We ran PBEsol on r²SCAN+rVV10 geometries on perovskite CaTiO3:La,Ga (4 La_Ca + 4 Ga_Ti per 8 f.u.) (SG P1, 1 SQS cell, unstressed, pc axes a ≤ b ≤ c) (remark: not checked against measurements) and found that its average a-axis dynamical effective charge of titanium is 6.06 e, its bb component of the Born effective charge tensor averaged over Ti sites is 6.07 e, its mean Born effective charge Z*_cc of Ti is 5.97 e, its average a-axis dynamical effective charge of gallium is 3.75 e, its bb component of the Born effective charge tensor averaged over Ga sites is 3.68 e and its mean Born effective charge Z*_cc of Ga is 3.65 e.